First-principles data

HfZrO₄ in Pc, complex formed by lanthanum on the zirconium site and a hydrogen interstitial (La_Zr–Hᵢ), polar orthorhombic phase, Hf and Zr in alternate (001) planes, charge -1, spin 1/2, about C1 symmetry, nucleus: La with 8 O at 2.21 to 2.93 Å and 1 H at 2.94 Å, part of the defect, 4.03 Å from the atom with the most spin by DD-PBE0 on HSE06 geometries (remark: hardly checked against measurements for such a metal; this charge is never the stable one; the isotropic part lacks core polarization) => isotropic ¹³⁹La hyperfine coupling a -1.60 MHz, axial ¹³⁹La hyperfine coupling b (A∥ = a + 2b) 0.16 MHz
CuInP₂Se₆ monolayer with the CuInP₂S₆ prototype structure, at +4% biaxial strain, in a form with the mobile ion in the middle plane, moved towards the phosphorus, on the polar form's lattice by r2SCAN+rVV10 (remark: not checked against measurements) => energy relative to the polar form 166.55 meV per 10-atom cell
bare monoclinic HfO2(001), C atom (in C3H7O; bonded to H, O and 2 C) of reacted iPrOH (split into C3H7O (on Hf) and H (on O)), coverage 0.95 per nm² by r2SCAN on r2SCAN+rVV10 geometries (remark: the surface is metastable, as it has a lower form; other products may be lower) => Bader charge of C (ground state) 0.52 e, Bader charge of C (with the core hole, counting its charge) -0.56 e, adsorbate's gain of Bader electrons with the core hole (which overstates the charge transfer) 0.16
hexagonal GaN, complex formed by boron on the gallium site and manganese on the gallium site (B_Ga–Mn_Ga), defect charge 0, C1 point symmetry by RPBE at r2SCAN's lattice => mean distance from B to 4 N neighbours (for the defect's B) 1.644 Å
c-In₂O₃, cobalt on the indium site (Co_In), In site with O coordination number 6 and average bond distance 2.18 Å, supercell moment 4 μB for charge 0, 3 μB for charge -1 by r²SCAN (remark: the spin is unsure; a lower electronic state was found; one charge would lose its carrier to a band; from an extrapolated curve; such values missed their lab check) => relaxation energy (charge -1, from the geometry of charge 0) 0.61 eV, Huang Rhys factor (charge -1, from the geometry of charge 0) 11
amorphous-phase Ga₂O₃, O atom (neighbours Ga at 1.89 Å (which has 5 O), Ga at 1.90 Å (4 O), Ga at 1.99 Å (5 O), Ga at 2.10 Å (4 O); 3.97 Å from the defect) at an O vacancy holding one H (charge -1; as H on metal; the missing O was bonded to 3 Ga; nearest metals Ga at 1.6 Å, Ga at 1.9 Å, Ga at 2.1 Å, Ga at 3.2 Å and Ga at 3.4 Å) by r2SCAN ΔSCF (remark: not checked against measurements; a learned potential made the glass; metals trap two of the electrons; without the cell's charged background, about 0.2 eV higher per unit of positive charge) => core-level O 1s binding-energy shift (relative to its element's mean in the defect-free film) 0.66 eV
α-Al₂O₃, complex formed by silicon on the aluminum site and a hydrogen interstitial (Si_Al–Hᵢ), overall spin moment 0 μB when the defect charge is +2, 1 μB when it is +1 by HSE (remark: it has rearranged away from the named sites; one charge is never the lowest (negative U); the pair isn't bound at some charges) => mass-weighted displacement ΔQ between the charge states (+2/+1) 2.18 amu^½ Å, largest displacement of an atom between the charge states (+2/+1) 1.02 Å
otherwise chlorine-covered, 2×1-reconstructed (001) surface of silicon, reaction I* + H* → HI(g) (recombinative desorption) at the two atoms of one dimer (Si-I and Si-H), cell area 2.36 nm² by rev-vdW-DF2//r2SCAN+rVV10 (remark: not checked against measurements) => reaction energy (to the separated products) 2.88 eV, reaction energy (to the adsorbed products, before desorption) 2.08 eV, desorption energy of the gaseous product 0.80 eV
Ta5 supported on trimethylsilylated α-cristobalite SiO₂(101) with OSiMe3 and OH surface densities of 2.4 and 2.4 nm⁻², respectively, lowest-energy isomer identified, without surface reaction by rev-vdW-DF2 (remark: the same calculation in r2SCAN+rVV10 missed its lab check; an atom lies within the surface; may include a change of the surface itself; rests on an intact structure that is metastable against reacting with the surface; a cluster reacted with the surface in this method; the flat form isn't level) => binding energy per atom against isolated adatoms (positive if bound) 4.45 eV, energy to detach one atom as an isolated adatom 6.19 eV
Cl adatom on Rh(110) by GGA-PBEsol (remark: not checked against measurements) => adsorption energy from the free atom (negative if bound) -3.916 eV
non-crystalline In–Ga–Zn oxide with [In]:[Ga]:[Zn] = 3:2:1, Ga atom (bonded to 5 O; 3.16 Å from the defect) at an O vacancy (charge 0; the missing O was bonded to 1 In, 1 Ga and 2 Zn; nearest metals Ga at 1.7 Å, Zn at 2.0 Å, In at 2.4 Å, Zn at 2.5 Å and Ga at 3.2 Å) by r²SCAN (remark: not checked against measurements; a learned potential made the glass; with the core hole its sign may differ) => initial-state Ga 1s binding-energy shift (relative to its element's mean in the defect-free film) 0.03 eV, initial-state Ga 1s binding-energy shift (relative to the same atom without the defect) 0.14 eV
intermediate in the insertion reaction Al(CH₃)₃ + SiHCl → Al(SiHClCH₃)(CH₃)₂ in the gas phase, S = 0, old bonds retained and new bonds formed, not on the reaction path by ωB97X-D3(BJ) => entropy at 298 K and 1 bar relative to the separated reactants -176.1 J/(mol K), Al-Cl distance (additional bond between the two reactants) 2.24 Å, Al-Cl Mayer bond order (additional bond between the two reactants) 0.70, total Hirshfeld charge on the first reactant's atoms 0.09 e